At the ωB97M-V without VV10//ωB97X-D3(BJ) level, gaseous Rh(EtCp) (name: (ethylcyclopentadienyl)rhodium) (remark: not checked against measurements) shows a mean static electronic polarisability of 16.5 Å^3.